First-principles data

We ran DFT-HSE06 on a Si self-interstitial in 3C-silicon carbide (3C polytype, charge +3, spin 1/2, about C3v symmetry, nucleus: C with 4 Si at 1.82 to 1.90 Å, 3.65 Å from the atom with the most spin, mean of 3 alike) (remark: the cell is far too small for this state) and found that its principal ¹³C hyperfine value (smallest in size) is 30.4 MHz, its principal ¹³C hyperfine value (middle in size) is 30.4 MHz, its principal ¹³C hyperfine value (largest in size) is 30.6 MHz and its core-polarization part of the isotropic ¹³C hyperfine coupling is 0.85 MHz. We ran DFT-HSE06 on Si on C's site next to a vacancy of C in C [Fd-3m] (charge +1, spin 1/2, about C2h symmetry, nucleus: C with 4 C at 1.54 to 1.56 Å, 2.49 Å from the atom with the most spin, mean of 2 alike) and found that its principal ¹³C hyperfine value (smallest in size) is 4.50 MHz, its principal ¹³C hyperfine value (middle in size) is 4.84 MHz, its principal ¹³C hyperfine value (largest in size) is 11.4 MHz and its core-polarization part of the isotropic ¹³C hyperfine coupling is -2.25 MHz.